Simulation summary

## Au4N3Cl3 [C2]
DFT (PBE) results
volume per atom: 20 Å³/atom